DFT results

crystal	symmetry	method	result
CaNi4As2	R-3m	r2SCAN	computed band gap 0.00 eV
AgV2S4	C2/m, monoclinic	r2SCAN	(ρλ)_max (worst transport axis) 133 ×10⁻¹⁶ Ω m²; degree of spin polarization of the current 100 %
Ni3S	C2/m, monoclinic	r2SCAN	magnetic moment per atom 0.00 μB/atom
MnCr2Se4	Fd-3m, cubic	HSE06	computed direct band gap 1.74 eV